First-principles data

At the LAK on r2SCAN geometries level, a Zn atom (bonded to 5 O; to 4 O without the defect; 3.83 Å from the defect) at interstitial H (charge +1; as a hydroxyl; nearest metals Zn at 2.4 Å, Zn at 2.4 Å, In at 2.6 Å, Zn at 2.7 Å and In at 2.9 Å) in amorphous InGaZnO4 (cooled at 3 K/ps) (remark: such values missed their lab check; a learned potential made the glass) shows a zinc-67 quadrupolar coupling C_Q of -22.7 MHz.